Calculated properties

When the reaction SiHI2* → SiI2* + H* on Si-terminated NbSi2(10-12) is calculated with RPBE//rev-vdW-DF2 (remark: not checked against measurements; the surface itself rearranges), the reaction energy relative to isolated adsorbed species, without coadsorbate interactions is -0.30 eV.
We ran HSE06-D3(BJ)//r²SCAN+rVV10 on the reaction AlMe2(OiPr) → AlC4H10O* + CH3* (AlMe2(OiPr) = isopropoxodimethylaluminium) on non-crystalline SiO₂ with 4.1 surface OH groups per square nanometer (supercell area of 1.45 nm²) (remark: not checked against measurements; one patch of a glass that a learned potential made; the slab has a lower form) and found that its ΔE_r for forming the adsorbed products from the non-interacting reactants is -2.19 eV.
We ran optB88-vdW//rev-vdW-DF2 on H transfer to the surface, AlH₂(N(CH₃)₂)* → AlH(N(CH₃)₂)* + H*, on Al/Ni-terminated NiAl(110) (remark: this method puts whole depositions too far uphill) and found that its reaction energy relative to isolated adsorbed species, without coadsorbate interactions is 0.01 eV.
When the reaction Rh(EtCp)(cod)* → Rh(EtCp)* + cod* on Rh(111) (cod: 1,5-cyclooctadiene) is calculated with rev-vdW-DF2 (remark: this method puts whole depositions too far uphill), the reaction energy relative to isolated adsorbed species, without coadsorbate interactions is -1.35 eV.
When BH* → B* + H* on Ir(211) is calculated with r²SCAN+rVV10//rev-vdW-DF2 (remark: not checked against measurements), the reaction energy relative to isolated adsorbed species, without coadsorbate interactions is -0.62 eV.
We ran r²SCAN+rVV10//rev-vdW-DF2 on cleavage of hydrogen from surface-bound CHOH, with HCO and H both staying adsorbed, on NiSi₂(111) terminated by silicon (remark: not checked against measurements) and found that its reaction energy relative to isolated adsorbed species, without coadsorbate interactions is -0.59 eV.
When the reaction OH* + BuSH → SBu* + H2O (BuSH = butanethiol) on a-WO₃ surface (4.1 OH nm⁻²) representing the native oxide of tungsten (supercell area of 1.46 nm²) is calculated with HSE06-D3(BJ)//r²SCAN+rVV10 (remark: not checked against measurements; one patch of a glass that a learned potential made), the ΔE_rxn (separated reactants → separated products) is -0.33 eV.
We ran RPBE//rev-vdW-DF2 on the reaction RhCl(PF3)2* + Si* → Rh(PF3)2* + SiCl* on Si-terminated MnP-type RhSi(011) (axes b < a < c) (remark: this method puts whole depositions too far uphill) and found that its reaction energy relative to isolated adsorbed species, without coadsorbate interactions is -0.13 eV.
We ran RPBE//r²SCAN+rVV10 on the etch step F2(g) → F (on a further Si and a further Si) + F (on its neighbour Si), with the surface's Si-Si parted (the first reaction of F2 near the Ge-Si back bond of (*Si)2(*SiH)GeH; Ge in place of the reacting Si atom) on Si(100)-(2×1), with one H on each dimer atom (1.18 nm² cell) (remark: not checked against measurements) and found that its reaction energy referenced to the separated reactants is -4.67 eV.
When the reaction TaH2(Cp)* → TaH(Cp)* + H* on Si-terminated TaSi2(10-12) is calculated with optB88-vdW//rev-vdW-DF2 (remark: this method puts whole depositions too far uphill; the surface itself rearranges), the reaction energy relative to isolated adsorbed species, without coadsorbate interactions is -0.13 eV.
When the step in which adsorbed NH₃ and adsorbed O react to give adsorbed NH₂ and adsorbed OH on Ni(111) is calculated with r²SCAN+rVV10//rev-vdW-DF2 (remark: not checked against measurements), the reaction energy relative to isolated adsorbed species, without coadsorbate interactions is -0.02 eV.
When the reaction cyclo[CH(SiCl)CHCHCHCH]* → cyclo[CH(Si)CHCHCHCH]* + Cl* on Si-terminated hexagonal MoSi2(10-11) is calculated with RPBE//rev-vdW-DF2 (remark: not checked against measurements), the reaction energy relative to isolated adsorbed species, without coadsorbate interactions is -0.35 eV.
When cleavage of chlorine from surface-bound Al(C₂H₅)Cl₂, with Al(C₂H₅)Cl and Cl both staying adsorbed, on Al₃Ti(110) terminated by aluminum is calculated with optB88-vdW//rev-vdW-DF2 (remark: this method puts whole depositions too far uphill), the reaction energy relative to isolated adsorbed species, without coadsorbate interactions is 0.23 eV.
We ran HSE06-D3(BJ)//r²SCAN+rVV10 on the reaction O-H* + MoCl5 → O-MoCl4* + HCl (first ligand exchange) on hydroxylated m-HfO₂(-111) with 2.3 terminal and 2.3 bridging OH groups per nm² (surface supercell of 1.31 nm²) (remark: not checked against measurements) and found that its energy of the separated products relative to the separated reactants, at the best site found is -2.78 eV.
We ran RPBE//rev-vdW-DF2 on CH₃CH₂CH₂C(a) → CH₃CH₂CHC(a) + H(a) on the Ru(10-15) facet (remark: not checked against measurements) and found that its reaction energy relative to isolated adsorbed species, without coadsorbate interactions is -0.34 eV.
We ran rev-vdW-DF2 on the reaction Mo(PhEt)* → Mo(cyclo[C(CHCH3)CHCHCHCHCH])* + H* on Mo(111) (PhEt: ethylbenzene) (remark: this method puts whole depositions too far uphill) and found that its reaction energy relative to isolated adsorbed species, without coadsorbate interactions is -0.24 eV.
We ran optB88-vdW//rev-vdW-DF2 on the reaction Si2H6* → SiH3SiH2* + H* on Ni/Si-terminated NiSi(111) precovered with 1.9 acac per nm² (1.54 nm² cell, acac: acetylacetonate) (remark: not checked against measurements) and found that its reaction energy relative to isolated adsorbed species, without coadsorbate interactions is -0.96 eV.
We ran rev-vdW-DF2 on r²SCAN+rVV10 geometries on the reaction Ta-O + HF → Ta-F + H-O of one molecule with one Ta-O bond in vitreous Ta₂O₅ (avg. over 3 typical bond sites) (remark: the same calculation in r2SCAN+rVV10 missed its lab check on reaction energies; a learned potential made the glass; the search is unsure in glasses with a metal; many such bonds gave no path; at some sites the attacked bond doesn't fully break) and found that its reaction energy relative to the gas-phase molecule and the pristine glass (negative = exothermic) is 0.41 eV.
When the reaction O-H* + O-AlMe(OiPr)* → (O)2Al(OiPr)* + CH4 (later ligand exchange; following O-H* + AlMe2(OiPr) → O-AlMe(OiPr)* + CH4; the grafted Al is bonded to two O of the surface) on non-crystalline InGaZnO₄ with 6.9 surface OH per nm² (surface supercell of 1.16 nm²) is calculated with r²SCAN+rVV10 (remark: not checked against measurements; one patch of a glass that a learned potential made), the reaction energy ΔE_r to the isolated products is 1.00 eV, the ΔE_rxn (separated products, best site found) is 0.75 eV, the reaction energy to the adsorbed products, before desorption is 0.79 eV and the energy cost of desorbing the gaseous product from the surface is 0.21 eV.
We ran optB88-vdW//r²SCAN+rVV10 on the reaction Ru(tmm)(CO)3 → Ru(tmm)(CO)2* + CO* (Ru(tmm)(CO)3 = tricarbonyl(trimethylenemethane)ruthenium) at a full inhibitor layer of benzotriazole (bound by benzotriazole → C6H4N3* + ½ H2; 5.0 per nm²), less one molecule per cell, on bare TiN(100) surface (supercell area of 1.78 nm²) (remark: not checked against measurements) and found that its ΔE_r for forming the adsorbed products from the non-interacting reactants is 1.47 eV.
We ran r²SCAN+rVV10 on the reaction H* + H* → H2(g) (recombinative desorption) at the two atoms of one dimer (Ge-H and Ge-H) on H-passivated Ge(001)-(2×1) with −3.0% biaxial in-plane strain (surface supercell of 2.41 nm²) (remark: not checked against measurements) and found that its reaction energy ΔE_r to the isolated products is 1.39 eV, its reaction energy to the adsorbed products, before desorption is 1.33 eV and its energy cost of desorbing the gaseous product from the surface is 0.06 eV.
We ran RPBE//rev-vdW-DF2 on the reaction SiI4* → SiI3* + I* on Ni-terminated δ-Ni2Si(100) (axes b < a < c) (remark: not checked against measurements) and found that its reaction energy relative to isolated adsorbed species, without coadsorbate interactions is -1.89 eV.
When the reaction Ta(N(CH3)2)4(NH2)* → Ta(HN(CH3)2)(N(CH3)2)3(NH)* on N-terminated ε-TaN(10-11) is calculated with RPBE//rev-vdW-DF2 (remark: this method puts whole depositions too far uphill), the reaction energy relative to isolated adsorbed species, without coadsorbate interactions is -0.60 eV.
We ran optB88-vdW//rev-vdW-DF2 on the surface reaction SiCl₂OH_ads → SiCl₂_ads + OH_ads on Mo₃Si(110), Si termination (remark: not checked against measurements) and found that its reaction energy relative to isolated adsorbed species, without coadsorbate interactions is 0.40 eV.
When the reaction Hf(NEtMe)4 → Hf(NEtMe)3* + NEtMe* (with further changes of bonds; Hf(NEtMe)4 = tetrakis(ethylmethylamido)hafnium) on m-ZrO₂(-111) hydroxylated with 4.5 bridging OH nm⁻² (supercell area of 1.33 nm²) is calculated with r²SCAN+rVV10 (remark: not checked against measurements; other bonds change too), the reaction energy to the adsorbed products relative to the separated reactants (annealed surface) is -4.53 eV.
We ran r²SCAN+rVV10//rev-vdW-DF2 on dissociation of adsorbed SiCl₂ into SiCl* and Cl* on Si-terminated C54 TiSi₂(111) (remark: not checked against measurements) and found that its reaction energy relative to isolated adsorbed species, without coadsorbate interactions is 0.17 eV.
We ran r²SCAN+rVV10//rev-vdW-DF2 on the reaction ZrI4* + Si* → ZrI3* + SiI* on Si-terminated ZrSi2(021) (axes c < a < b) (remark: this method puts whole depositions too far uphill) and found that its reaction energy relative to isolated adsorbed species, without coadsorbate interactions is -0.34 eV.
We ran r²SCAN+rVV10//rev-vdW-DF2 on Ti(C₂H₅)Cl₃* decomposition to TiCl₃* + C₂H₅* on an Al-terminated γ-TiAl(110) slab (remark: this method puts whole depositions too far uphill; the energy of spin polarization is rev-vdW-DF2's; the slab's lower magnetic state isn't used) and found that its reaction energy relative to isolated adsorbed species, without coadsorbate interactions is 0.51 eV.
When the ligand transfer F* + BBr3 → Br* + BFBr2, which hands Br to a top Al atom (originally bonded to 3 O and 3 F) on surface-fluorinated α-Al₂O₃(0001), 15.3 F nm⁻² (cell area 1.37 nm²) is calculated with rev-vdW-DF2//r²SCAN+rVV10 (remark: not checked against measurements; a surface atom is also pulled from its site; the product has a lower form), the ΔE_rxn (separated reactants → separated products) is 1.88 eV and the desorption energy of the gaseous reaction product is 0.36 eV.
When the elementary step Al(CH₃)F₂* → AlF₂* + CH₃* on CoAl(110) with mixed Al/Co termination is calculated with rev-vdW-DF2 (remark: this method puts whole depositions too far uphill), the reaction energy relative to isolated adsorbed species, without coadsorbate interactions is -0.30 eV.
We ran r²SCAN+rVV10 on the reaction P=O + HF → P(F)-OH of one molecule with one P=O bond in Si₂₈B₆P₄O₇₅ glass (a borophosphosilicate with Si, B and P in the atomic proportions 14:3:2) (for one 1.45 Å P=O bond chosen for a low-energy transition state, attacked P bonded to 4 O, double-bonded O to 1 P) (remark: this method missed its lab check on reaction energies; the glass is a bond-switching model) and found that its reaction energy relative to the gas-phase molecule and the pristine glass (negative = exothermic) is -0.03 eV.
We ran r²SCAN+rVV10//rev-vdW-DF2 on the reaction CH3C(CH)NH2* → CH3C(C)NH2* + H* on Co(0001) (remark: not checked against measurements) and found that its reaction energy relative to isolated adsorbed species, without coadsorbate interactions is 0.07 eV.